DFT results

When rhombohedral Ti<sub>4</sub>Ge<sub>2</sub>N<sub>7</sub> (R3m) is calculated with r²SCAN, the magnetic moment is 0.00 μB per atom. When monoclinic Ga<sub>3</sub>Al<sub>2</sub>As<sub>5</sub> (C2) is calculated with HSEsol, the magnetic moment is 0.00 μB per atom. We ran r²SCAN on tetragonal Co<sub>3</sub>AlO<sub>6</sub> (I4<sub>1</sub>/amd) and found that its magnetic moment is 0.00 μB per atom. We ran r²SCAN on tetragonal Cs<sub>3</sub>Al<sub>3</sub>Ti<sub>4</sub>SiO<sub>16</sub> (P-42m) and found that its magnetic moment is 0.00 μB per atom. When NaY2Hf4C2N5 (R-3m) is calculated with PBEsol, the magnetic moment is 0.00 μB per atom. When tetragonal TaIr<sub>2</sub> (I4<sub>1</sub>/amd) is calculated with r²SCAN, the magnetic moment is 0.00 μB per atom. When spinel MgGa<sub>2</sub>O<sub>4</sub> (Fd-3m) is calculated with r²SCAN, the magnetic moment is 0.00 μB per atom. When orthorhombic SrBrCl (Pnma) is calculated with r²SCAN, the magnetic moment is 0.00 μB per atom. We ran HSE06 on rhombohedral Cu<sub>3</sub>Au<sub>3</sub>Ta<sub>2</sub>Te<sub>8</sub> (R3m) and found that its magnetic moment is 0.00 μB per atom. When monoclinic ZnGaO(PO<sub>4</sub>) (P2<sub>1</sub>/c) is calculated with r²SCAN, the magnetic moment is 0.00 μB per atom. When hexagonal Ge<sub>7</sub>Si (P6<sub>3</sub>mc) is calculated with r²SCANh, the magnetic moment is 0.00 μB per atom. We ran r²SCAN on rhombohedral LiPdTe<sub>2</sub> (R-3m) and found that its magnetic moment is 0.00 μB per atom.